DFT-PBEsol run on NbIr (P4/mmm), r2SCAN structure (remark: the lattice has imaginary phonons at 295 K in one or more functionals) finished: mean Fermi velocity = 7.20 ×10⁵ m/s
PBEsol + Boltzmann transport with a constant relaxation time run on LiRhSn4 (I4/mcm), r2SCAN structure (remark: the same calculation in r2SCAN missed its lab check on Hall coefficients for a constant mean free path; a component's sign depends on the scattering that is assumed; may not be converged; so anisotropic that a polycrystal's value can lie far from the mean) finished: ordinary weak-field Hall coefficient at 295 K (negative if electron-like) (field along a) = -0.858 ×10⁻¹⁰ m³/C, ordinary weak-field Hall coefficient at 295 K (negative if electron-like) (field along c) = -1.86 ×10⁻¹⁰ m³/C, ordinary weak-field Hall coefficient at 295 K (negative if electron-like) (averaged over directions) = -1.19 ×10⁻¹⁰ m³/C
LAK on r2SCAN geometries run on amorphous In-Zn oxide (In:Zn = 1:1), O atom (bonded to 3 In and 1 Zn at 2.09 to 2.22 Å), defect-free, quenched sample 4 (remark: such values missed their lab check; a learned potential made the glass) finished: quadrupole coupling C_Q of ¹⁷O = -1.93 MHz
DFT-r2SCAN run on Al-site Mg at the [001] symmetric tilt Σ5 (210) boundary in the L1₂ intermetallic Al3Sc, substituted for the most compressed Al atom, one solute atom per 1.12 nm² of grain boundary (remark: not checked against measurements) finished: segregation energy from a substitutional site in bulk Al3Sc (negative if bound) = 0.00 eV
binary-encounter-Bethe (BEB) theory on Hartree-Fock orbitals with an ωB97M-V threshold run on gaseous AlMe2(OSiH3), name: dimethyl(siloxo)aluminium (remark: not checked against measurements) finished: electron-impact ionization rate coefficient (Maxwellian electrons, kT = 2 eV) = 2.4e-16 m³/s, electron-impact ionization rate coefficient (Maxwellian electrons, kT = 3 eV) = 2.3e-15 m³/s, electron-impact ionization rate coefficient (Maxwellian electrons, kT = 5 eV) = 1.7e-14 m³/s, electron-impact ionization rate coefficient (Maxwellian electrons, kT = 10 eV) = 9.4e-14 m³/s
scalar-relativistic r2SCAN run on K–In pair (neutral atoms, isolated), lowest state found, repulsive part of V(R), classical collision of moving In with stationary K, lab-frame projectile energy (remark: not checked against measurements) finished: nuclear stopping cross section (at 394 eV) = 672 eV Å², nuclear stopping cross section (at 1181 eV) = 1180 eV Å², nuclear stopping cross section (at 3937 eV) = 2070 eV Å², nuclear stopping cross section (at 11810 eV) = 3060 eV Å²
DFT-r2SCAN run on molybdenum disilicide (I4/mmm), freestanding (101) thin film (t = 0.59 nm), atomic layers: 6, termination: Si on Mo (both surfaces), as-cut outer layer spacing: 0.99 Å, adsorbate: F (ordered, top surface), coverage: 7.4 atoms/nm², temperature: 300 K, current direction: [010] (remark: not checked against measurements) finished: ballistic conductance per width (Fermi level shifted by -0.2 eV) = 3.05 G₀/nm, ballistic conductance per width (Fermi level shifted by -0.1 eV) = 3.19 G₀/nm, ballistic conductance per width (Fermi level shifted by +0.1 eV) = 3.22 G₀/nm, ballistic conductance per width (Fermi level shifted by +0.2 eV) = 3.44 G₀/nm
DFT-r2SCAN run on non-crystalline Ga-Zn oxide of metal composition Ga:Zn = 2:1, O atom (bonded to 2 Ga and 1 Zn; 2.88 Å from the defect) at an O vacancy holding one H (charge +1; as H on metal; the missing O was bonded to 2 Ga and 2 Zn; nearest metals Ga at 1.8 Å, Zn at 2.1 Å, Ga at 2.4 Å, Zn at 2.6 Å and Ga at 3.4 Å) (remark: not checked against measurements; a learned potential made the glass; without the cell's charged background, about 0.2 eV higher per unit of positive charge; with the core hole its sign may differ) finished: initial-state O 1s binding-energy shift (relative to its element's mean in the defect-free film) = 0.00 eV, initial-state O 1s binding-energy shift (relative to the same atom without the defect) = -0.08 eV